Crystal, System, Functional, Remark, Result
alpha-cristobalite SiO2 (101) surface carrying 4.9 × 10¹⁴ single silanols/cm², "band of the rock of CH3 bonded to N (mixed with the antisymmetric N-C stretch of CH3 bonded to N; the 3rd highest in wavenumber of 3 such; 6 modes per cell) at the reacting site after the step O-H* + HfCp(NMe2)3 → O-Hf(NMe2)3* + CpH, A_cell = 1.6 nm²", GGA-PBEsol, "not checked against measurements; the product may have lower forms; rough, from few k-points", IR band intensity per simulation cell (sum over both field directions parallel to the surface) 63 km/mol
Si(100)-(2×1):H with one H bonded to each Si of every dimer, "band of the antisymmetric C-H stretch of CH2 bonded to two C (mixed with the antisymmetric C-H stretch of CH2 bonded to C and Si; one mode per cell) at the reacting site after the step Si-H* + Si(nPr)(OMe)3 → Si-Si(nPr)(OMe)2* + MeOH, A_cell = 1.2 nm²", GGA-PBEsol, not checked against measurements; the product may have lower forms, infrared band strength per cell for out-of-plane polarisation 0.9 km/mol
"hydroxylated monoclinic HfO2(-111), with 2.3 terminal OH and 2.3 bridging OH per nm²", "band of the bend of OH bonded to Hf (one mode per cell) at the reacting site before the step O-H* + MoF6 → O-MoF5* + HF, 1.3 nm² cell", r2SCAN+rVV10, "not checked against measurements; other bonds also changed, which the equation doesn't show", infrared band strength per cell for out-of-plane polarisation 24 km/mol
bare Mo(110), "band of the skeletal bend at CH bonded to two C and three Mo (the 5th highest in wavenumber of 5 such; one mode per cell) at the reacting site after the step Pt(MeCp)Me3 → Pt(MeCp)Me2* + Me*, 1.1 nm² cell", rev-vdW-DF2, "not checked against measurements; other bonds also changed, which the equation doesn't show; the product may have lower forms", infrared band strength per cell for out-of-plane polarisation 0.0 km/mol